Computed values

Pd<sub>6</sub>S (P-31c); Meep, on r2SCAN; wire-grid extinction ratio (ER) at λ = 193 nm 14.1 dB; wire-grid polarizer transmittance at 193 nm 25 %
LaCo2Ge2 (I4/mmm); r2SCAN+DMFT at 600 K with a fixed double counting; relative resistivity variation (assumed scattering rate 1/τ → 0.1/τ) 77 %